DFT results

At the r2SCAN level, CsYSe₂ (space group R3̄m, #166) shows a mean electron effective mass of 0.48 m_e.
At the r2SCAN level, ordered Sn₀.₇₅Ge₀.₂₅S₂ (space group C2, #5) shows a mean electron effective mass of 0.40 m_e.
At the r2SCAN level, CsClF (space group I4/mmm, #139) shows a mean electron effective mass of 2.50 m_e.
According to r2SCAN, InGa₃S₂Te₄ (space group P1, #1) has a mean electron effective mass of 0.26 m_e.
At the PBEsol level, Cd₃AsClI₂ (space group Pm, #6) shows a mean electron effective mass of 0.14 m_e.
At the r2SCAN level, AgHg2AlSe4 (space group I-42m) shows a mean electron effective mass of 0.06 m_e.
At the HSE06 level, Pb₄Sn₂S₂Te₃Se (space group C2, #5) (remark: doubtful) shows a mean electron effective mass of 0.15 m_e.
According to PBEsol, Al7As5Sb2 (space group I-4m2) has a mean electron effective mass of 0.18 m_e.
At the PBEsol level, KSbSe₂ (space group R3̄m, #166) shows a mean electron effective mass of 0.17 m_e.
At the HSE06 level, Ac4Se3STe2 (space group Cm) (remark: doubtful) shows a mean electron effective mass of 0.41 m_e.
According to mBJ, Ba2SrO3 (space group Immm) has a mean electron effective mass of 0.60 m_e.
At the optB86b-vdW level, Zn4TeS3 (space group Pm) shows a mean electron effective mass of 0.17 m_e.
According to HISS, In₂GaAsSb₂ (space group P4̄m2, #115) has a mean electron effective mass of 0.04 m_e.
At the PBEsol level, BaHfPb2O6 (space group P4mm) shows a mean electron effective mass of 0.21 m_e.
At the TASK level, GaAl₂NP₂ (space group P3m1, #156) shows a mean electron effective mass of 0.27 m_e.
According to HSE06, Cs₂SnI₃Br (space group I4mm, #107) has a mean electron effective mass of 0.18 m_e.